DFT results

According to r²SCAN+rVV10, ordered Mg₀.₄Cd₀.₆Se in I-4m2 has an elastic constant (C11) of 78.7 GPa, an elastic constant (C12) of 32.9 GPa, an elastic constant (C13) of 46.7 GPa, an elastic constant (C33) of 62.6 GPa, an elastic constant (C44) of 22.8 GPa and an elastic constant (C66) of 8.8 GPa.

According to r²SCAN, SrCa5S6 in C2/m has an elastic constant (C46) of 9.5 GPa.

According to r²SCAN+rVV10, C₁₅H₁₂N₄OS in P-1 has an elastic constant (C45) of 2.4 GPa, an elastic constant (C46) of 0.8 GPa and an elastic constant (C56) of 0.8 GPa.

According to r²SCAN, Mn₂ScYSi₂C in Cm has an elastic constant (C11) of 197 GPa, an elastic constant (C12) of 69.3 GPa, an elastic constant (C13) of 38.2 GPa, an elastic constant (C22) of 167 GPa, an elastic constant (C23) of 91.2 GPa and an elastic constant (C33) of 184 GPa.

According to r²SCAN, L12 TaCo3 in Pm-3m has an elastic constant (C11) of 295 GPa, an elastic constant (C12) of 230 GPa and an elastic constant (C44) of 175 GPa.

According to r²SCAN, InCoMg₂ in Cmcm has an elastic constant (C11) of 93.6 GPa, an elastic constant (C12) of 66.2 GPa, an elastic constant (C13) of 24.8 GPa, an elastic constant (C22) of 116 GPa, an elastic constant (C23) of 14.2 GPa and an elastic constant (C33) of 93.7 GPa.

According to r²SCAN, InRu₂La₂ in C2/c has an elastic constant (C11) of 123 GPa, an elastic constant (C12) of 38.8 GPa, an elastic constant (C13) of 77.8 GPa, an elastic constant (C22) of 80.6 GPa, an elastic constant (C23) of 65.8 GPa and an elastic constant (C33) of 157 GPa.

At the r²SCAN level, Sn₂Ca₅N₆ in C2/m shows an elastic constant (C44) of 28.0 GPa, an elastic constant (C55) of 40.5 GPa, an elastic constant (C66) of 30.3 GPa, an elastic constant (C15) of 13.6 GPa, an elastic constant (C25) of -8.4 GPa and an elastic constant (C35) of 11.0 GPa.

According to r²SCAN, AuPt₄Sc₅ in P4/mmm has an elastic constant (C11) of 190 GPa, an elastic constant (C12) of 119 GPa, an elastic constant (C13) of 123 GPa, an elastic constant (C33) of 175 GPa, an elastic constant (C44) of 51.6 GPa and an elastic constant (C66) of 51.9 GPa.

According to r²SCAN, MgCuSi in P4/nmm has an elastic constant (C11) of 157 GPa, an elastic constant (C12) of 40.6 GPa, an elastic constant (C13) of 67.2 GPa, an elastic constant (C33) of 159 GPa, an elastic constant (C44) of 48.7 GPa and an elastic constant (C66) of 42.1 GPa.

According to r²SCAN, Zn₂Pt₂NiCoTi₂ in P-4m2 has an elastic constant (C11) of 297 GPa, an elastic constant (C12) of 90.6 GPa, an elastic constant (C13) of 175 GPa, an elastic constant (C33) of 213 GPa, an elastic constant (C44) of 102 GPa and an elastic constant (C66) of 17.5 GPa.

According to r²SCAN+rVV10, SrCaSb2As2 in Pm has an elastic constant (C44) of 16.9 GPa, an elastic constant (C55) of 28.2 GPa, an elastic constant (C66) of 36.2 GPa, an elastic constant (C15) of -5.4 GPa, an elastic constant (C25) of -1.1 GPa and an elastic constant (C35) of 0.0 GPa.